DFT results

Mg2Hg5STe6 [R3m] was studied in PET-OMat-S (machine-learned potential), where its lowest Γ-point phonon frequency excluding acoustic modes (imaginary reported as negative) equals 13.85 cm^-1.
GeZr3C3Sn [Amm2, #38] was studied in HSE06, where its lowest Γ-point phonon frequency excluding acoustic modes (imaginary reported as negative) equals 44.62 cm^-1.
In3AlN3Sb [Cm, #8] was studied in PET-OMat-S (machine-learned potential), where its lowest Γ-point phonon frequency excluding acoustic modes (imaginary reported as negative) equals 69.26 cm^-1.
Si2Br [R-3m, #166] was studied in rev-vdW-DF2, where its lowest Γ-point phonon frequency excluding acoustic modes (imaginary reported as negative) equals 43.94 cm^-1, its orientation-averaged phonon thermal conductivity at room temperature equals 11.59 W/(m·K), its κ_ph(300 K) perpendicular to the c axis equals 16.86 W/(m·K) and its average κ_L at room temperature (isotopically pure) equals 11.99 W/(m·K).
CdS [R3m] was studied in PBEsol, where its lowest Γ-point phonon frequency excluding acoustic modes (imaginary reported as negative) equals 25.78 cm^-1.
cadmium(II) selenide [R3m, #160] (-3% strain along [1-100], no Poisson relaxation) was studied in HSE06, where its lowest Γ-point phonon frequency excluding acoustic modes (imaginary reported as negative) equals 23.97 cm^-1.
Within PBEsol, SrCuO6I [P312] is found to have a lowest Γ-point phonon frequency excluding acoustic modes (imaginary reported as negative) of 120.9 cm^-1.
Sr2CdO2ClBr [I4mm, #107] was studied in r2SCAN, where its lowest Γ-point phonon frequency excluding acoustic modes (imaginary reported as negative) equals 57.73 cm^-1, its mean electronic dielectric constant ε_∞ equals 3.643, its zero-frequency electronic refractive index (directional average) equals 1.909 and its birefringence (n_e − n_o) equals -0.005.